Computed values

Calculations on CsNaTe (No. 129) with r2SCAN+rVV10 yield a hole effective mass in the ab plane of 1.1 m0 and a m*h,∥c of 3.9 m0.
With r2SCAN, we obtain for ZnV2S4 (No. 46) an a-axis hole mass mh,a of 4.5 m0, a m*h,∥c of 4.6 m0 and a hole effective mass along the b axis of 13 m0.
With r2SCAN+rVV10, we obtain for TaOSe (P21/c) a hole effective mass at 2° from the normal to the ab plane of 0.66 m0, a hole effective mass along the b axis of 1.8 m0 and a hole effective mass mh* at 2° from [100] of 3.7 m0.
Calculations on C18H14Cl4CuN4O10 (No. 2) with r2SCAN+rVV10 yield a hole band mass in a direction inclined at 18° to [001] of 3.3 m0, a hole effective mass mh* at 23° from the (100) normal of 11 m0 and an effective hole mass 23° away from the [11−1] direction of 28 m0.